Calculated properties

GGA-PBE predicts that the (100) surface of Ga4AlP5 (space group I-4) (13.1 Å film) has a surface energy of 1.12 J/m². r²SCAN gives a (010) slab of ordered W₀.₅Mo₀.₅O₂ (space group Cmmm) (10.5 Å thick layer) (remark: doubtful: it includes the strain energy of another functional's geometry) a surface energy of 1.63 J/m². PET-OMat-S (machine-learned potential) predicts that a (101̄0) slab of stage-1 LiC₆ (11.2 Å thick layer) has a surface energy of 3.78 J/m². GGA-PBE gives the (001) surface of GeSi3O8 (space group Immm) (9.2 Å film) a surface energy of 1.04 J/m². GGA-PBE predicts that a (101̄0) slab of In1 Tl1 (space group R3̄m) (5.0 Å thick layer) has a surface energy of 0.32 J/m². GGA-PBEsol predicts that a (101̄0) slab of C1 Hf1 N2 Nb2 (space group P3̄m1) (10.9 Å thick layer) has a surface energy of 2.60 J/m². r²SCAN gives a (101̄0) slab of F6 K2 Ti1 (space group P3̄m1) (9.9 Å thick layer) a surface energy of 0.25 J/m². DFT-LDA predicts that the (010) surface of CuGaSSe (space group Cc) (7.7 Å film) (remark: doubtful: it includes the strain energy of another functional's geometry) has a surface energy of 0.59 J/m². PBE+D3 predicts that a (100) slab of Na1 P1 Zn1 (space group P4/nmm) (6.0 Å thick layer) has a surface energy of 0.97 J/m². PET-MAD-S 1.6 (machine-learned potential) predicts that a (010) slab of Si1 Ti1 (space group Cmmm) (6.3 Å thick layer) has a surface energy of 1.28 J/m². GGA-PBEsol gives a (112̄0) slab of ordered ZnS₀.₂₅Se₀.₅Te₀.₂₅ (space group P3m1) (10.2 Å thick layer) (remark: doubtful: it includes the strain energy of another functional's geometry) a surface energy of 0.35 J/m². r²SCAN predicts that a (112̄0) slab of ordered In₀.₄Al₀.₆P₀.₈As₀.₂ (space group R3m) (8.0 Å thick layer) (remark: doubtful: it includes the strain energy of another functional's geometry) has a surface energy of 0.81 J/m². r²SCAN predicts that the (110) surface of SrPd2BiP (space group I4mm) (6.6 Å film) has a surface energy of 0.68 J/m². GGA-PBEsol gives a (010) slab of C54-TiSi₂ (6.1 Å thick layer) a surface energy of 2.15 J/m². PET-OMAD-S (machine-learned potential) gives a (112̄0) slab of ordered PbS₀.₅Se₀.₂₅Te₀.₂₅ (space group R3m) (11.0 Å thick layer) a surface energy of 0.46 J/m². GGA-PBE gives a (112̄0) slab of C2 Si1 Ta1 (space group R3m) (4.8 Å thick layer) a surface energy of 1.87 J/m². PBE+D3(BJ) predicts that a (112̄0) slab of Al3 As2 P1 (space group P3m1) (6.0 Å thick layer) (remark: doubtful: it includes the strain energy of another functional's geometry) has a surface energy of 1.04 J/m². PET-OMat-S (machine-learned potential) gives the (100) surface of VSnO4 (space group Cmmm) (9.7 Å film) a surface energy of 1.19 J/m². GGA-PBE predicts that a (112̄0) slab of As1 Co1 Cu1 Sb1 (space group P3m1) (3.8 Å thick layer) (remark: doubtful: it includes the strain energy of another functional's geometry) has a surface energy of 0.79 J/m². GGA-PBEsol predicts that a (101̄1) slab of boron subarsenide (B₆As) (9.7 Å thick layer) has a surface energy of 2.83 J/m². GGA-PBE gives a (110) slab of Ga1 Sb1 (11.0 Å thick layer) a surface energy of 0.46 J/m². r2SCAN+SOC predicts that a (112̄0) slab of Co1 Ge1 Ni1 Si3 (space group R3m) (7.7 Å thick layer) (remark: doubtful: it includes the strain energy of another functional's geometry) has a surface energy of 1.51 J/m². vdW-DF-cx gives a (101̄0) slab of C2 Mo1 V1 (space group R3̄m) (3.5 Å thick layer) (remark: doubtful: it includes the strain energy of another functional's geometry) a surface energy of 2.95 J/m². GGA-PBEsol predicts that a (100) slab of CrB-type ScSi (7.9 Å thick layer) has a surface energy of 2.06 J/m².